Simulation summary

r2SCAN gives AlCo₂Nd₂ in Immm (at 5 GPa) a net magnetic moment of 1.26 μB/atom.
HISS predicts that LuMn₂Sn₂ in I4/mmm (-3% biaxial strain in the (100) plane) (remark: not the ground state) has a net magnetic moment of 0.00 μB/atom.